r2SCAN meta-GGA predicts that La3CuSnS7 (P6_3) (evaluated at temperature T = 300 K) has a frequency ω at which the normalized cumulative κL of 100 nm grains reaches 50% of 40 cm-1 and a frequency ω at which the normalized cumulative κL of 100 nm grains reaches 90% of 97 cm-1.
r2SCAN meta-GGA predicts that Sr2MnN3 (Cmce) (at 300 K) has an intragrain lattice thermal conductivity along a for a grain size of 100 nm of 3.2 W/m·K, a phonon thermal conductivity in the b direction inside one 100 nm grain of 2.1 W/m·K and a phonon thermal conductivity in the c direction inside one 100 nm grain of 2.7 W/m·K.
r2SCAN+U and HSE06 gives olivine LiCoAsO4 a largest ωLO among the polar modes of 907 cm-1.
r2SCAN+rVV10 predicts that CuZn(OH)3Cl (P2_1/m) has an rms displacement of Cu along the a axis at 298 K of 0.084 Å, an rms displacement of Cu along the b axis at 298 K of 0.090 Å, an rms thermal displacement of Cu atoms parallel to c at 298 K of 0.124 Å, an rms displacement of Zn along the a axis at 298 K of 0.092 Å, an rms displacement of Zn along the b axis at 298 K of 0.084 Å and an rms thermal displacement of Zn atoms parallel to c at 298 K of 0.135 Å.
r2SCAN+SOC predicts that electrons in SrAl2SiO3N2 (P2_12_12_1) has a maximum power factor divided by relaxation time at room temperature of 2.6 ×10¹⁰ W/(m K² s), a maximum power factor divided by relaxation time at 600 K of 7.2 ×10¹⁰ W/(m K² s) and a maximum power factor divided by relaxation time at 900 K of 13 ×10¹⁰ W/(m K² s).
r2SCAN+rVV10 predicts that Ba2MgSe3 (Pnma) has an rms displacement of Se along the a axis at 298 K of 0.105 Å, an rms displacement of Se along the b axis at 298 K of 0.102 Å and an rms thermal displacement of Se atoms parallel to c at 298 K of 0.106 Å.
r2SCAN+rVV10 predicts that Ga2Te3 (Imm2) (evaluated at temperature T = 600 K) has a median phonon group velocity (heat-carrying modes, minimum-κ direction) of 1.0 km s⁻¹ and a median lifetime of phonons carrying heat along the worst-conducting direction of 11 ps.
r2SCAN meta-GGA gives Ge3N4 (P31c) an upper-bound estimate of the polarization reversal barrier Eb of 181 meV per atom, an upper bound to the double-well depth of the polar distortion of 181 meV per atom and a nonpolar reference energy per atom above the polar state of 181 meV per atom.
r2SCAN meta-GGA gives V3S (P42/nbc) an average linear TEC at T = 1000 K of 9.6 ppm/°C and an average linear TEC at T = 1300 K of 9.8 ppm/°C.
r2SCAN+rVV10 predicts that Cu2GaAlTe4 (I-4) (at 600 K) has a frequency ω at which the normalized cumulative κL of 100 nm grains reaches 50% of 44 cm-1 and a frequency ω at which the normalized cumulative κL of 100 nm grains reaches 90% of 96 cm-1.
r2SCAN meta-GGA predicts that Cu3Au-type ScPt3 has an EPC constant λ of 0.33, a share of the total EPC constant due to the three lowest-frequency phonon branches of 45 %, a SC transition temperature (Tc) of 0.00 K, an anisotropic Tc of 0.00 K, an electronic specific heat coefficient γ including electron-phonon enhancement of 9.4 mJ/(K² mol of formula units) and a density of states at the Fermi level for both spins of 0.75 per eV per atom.
r2SCAN meta-GGA gives Ag9ZnIn2 (P4/mmm) an intrinsic resistivity at 300 K of 7 μΩ-cm.